When TiN (No. 194) is calculated with r2SCAN meta-GGA, the reflectance (450 nm) is 38 %, the reflectance (550 nm) is 61 %, the reflectance (633 nm) is 63 % and the reflectance (650 nm) is 62 %. When RhNiMg2 (No. 225) is calculated with r2SCAN meta-GGA, the reflectance (450 nm) is 56 %, the reflectance (550 nm) is 60 %, the reflectance (633 nm) is 63 % and the reflectance (650 nm) is 64 %. We ran r2SCAN meta-GGA on GaNi12B5 (No. 71) and found that its reflectance (450 nm) is 57 %, its reflectance (550 nm) is 60 %, its reflectance (633 nm) is 61 % and its reflectance (650 nm) is 61 %. When Sn3PdRh4Sr2 (No. 115) is calculated with r2SCAN meta-GGA, the reflectance (450 nm) is 50 %, the reflectance (550 nm) is 53 %, the reflectance (633 nm) is 52 % and the reflectance (650 nm) is 53 %. We ran r2SCAN meta-GGA on Mo9W2 (No. 12) and found that its reflectance (450 nm) is 60 %, its reflectance (550 nm) is 58 %, its reflectance (633 nm) is 59 % and its reflectance (650 nm) is 58 %. We ran r2SCAN meta-GGA on AgPd2Ca3 (No. 123) and found that its reflectance (450 nm) is 56 %, its reflectance (550 nm) is 67 %, its reflectance (633 nm) is 78 % and its reflectance (650 nm) is 79 %. We ran r2SCAN meta-GGA on Y2Ni3PtIn2 (P3m1) and found that its reflectance (450 nm) is 47 %, its reflectance (550 nm) is 54 %, its reflectance (633 nm) is 56 % and its reflectance (650 nm) is 57 %. We ran r2SCAN meta-GGA on ordered Mg0.5Zn0.5Ga2 (No. 47) and found that its reflectance (450 nm) is 88 %, its reflectance (550 nm) is 87 %, its reflectance (633 nm) is 86 % and its reflectance (650 nm) is 86 %. We ran r2SCAN meta-GGA on ordered ZrAs0.75P0.25 (No. 164) and found that its reflectance (450 nm) is 39 %, its reflectance (550 nm) is 48 %, its reflectance (633 nm) is 52 % and its reflectance (650 nm) is 53 %. We ran r2SCAN meta-GGA on Ga2AgBaSi (No. 44) and found that its reflectance (450 nm) is 56 %, its reflectance (550 nm) is 57 %, its reflectance (633 nm) is 50 % and its reflectance (650 nm) is 49 %. When CuTiSi2 (No. 139) is calculated with r2SCAN meta-GGA, the reflectance (450 nm) is 51 %, the reflectance (550 nm) is 54 %, the reflectance (633 nm) is 57 % and the reflectance (650 nm) is 57 %. When Al2Zn3Cu4 (No. 164) is calculated with r2SCAN meta-GGA, the reflectance (450 nm) is 67 %, the reflectance (550 nm) is 64 %, the reflectance (633 nm) is 61 % and the reflectance (650 nm) is 60 %. When Ga2RhTi3 (No. 123) is calculated with r2SCAN meta-GGA, the reflectance (450 nm) is 50 %, the reflectance (550 nm) is 51 %, the reflectance (633 nm) is 54 % and the reflectance (650 nm) is 55 %. We ran r2SCAN meta-GGA on Zn5Au4Y2 (No. 69) and found that its reflectance (450 nm) is 52 %, its reflectance (550 nm) is 61 %, its reflectance (633 nm) is 65 % and its reflectance (650 nm) is 66 %. When Sc6CBi2 (Fm-3m) is calculated with r2SCAN meta-GGA, the reflectance (450 nm) is 37 %, the reflectance (550 nm) is 36 %, the reflectance (633 nm) is 38 % and the reflectance (650 nm) is 38 %. When TaNi5Cu2 (I4/mmm) is calculated with r2SCAN meta-GGA, the reflectance (450 nm) is 61 %, the reflectance (550 nm) is 61 %, the reflectance (633 nm) is 66 % and the reflectance (650 nm) is 66 %. When AlAu6Ti2 (No. 136) is calculated with r2SCAN meta-GGA, the reflectance (450 nm) is 46 %, the reflectance (550 nm) is 43 %, the reflectance (633 nm) is 45 % and the reflectance (650 nm) is 46 %. When BiY5P4 (No. 166) is calculated with r2SCAN meta-GGA, the reflectance (450 nm) is 36 %, the reflectance (550 nm) is 35 %, the reflectance (633 nm) is 36 % and the reflectance (650 nm) is 36 %. We ran r2SCAN meta-GGA on In2Rh6C (No. 225) and found that its reflectance (450 nm) is 57 %, its reflectance (550 nm) is 67 %, its reflectance (633 nm) is 64 % and its reflectance (650 nm) is 64 %. We ran r2SCAN meta-GGA on PtCa2Ba (No. 63) and found that its reflectance (450 nm) is 39 %, its reflectance (550 nm) is 53 %, its reflectance (633 nm) is 57 % and its reflectance (650 nm) is 58 %. We ran r2SCAN meta-GGA on SnGaCa (No. 156) and found that its reflectance (450 nm) is 46 %, its reflectance (550 nm) is 45 %, its reflectance (633 nm) is 51 % and its reflectance (650 nm) is 52 %. We ran r2SCAN meta-GGA on ZnIr3 (No. 12) and found that its reflectance (450 nm) is 62 %, its reflectance (550 nm) is 69 %, its reflectance (633 nm) is 70 % and its reflectance (650 nm) is 70 %. We ran r2SCAN meta-GGA on Ru4NiP3 (No. 186) and found that its reflectance (450 nm) is 48 %, its reflectance (550 nm) is 48 %, its reflectance (633 nm) is 49 % and its reflectance (650 nm) is 50 %. We ran r2SCAN meta-GGA on Rh2MgSi (No. 123) and found that its reflectance (450 nm) is 47 %, its reflectance (550 nm) is 50 %, its reflectance (633 nm) is 53 % and its reflectance (650 nm) is 53 %.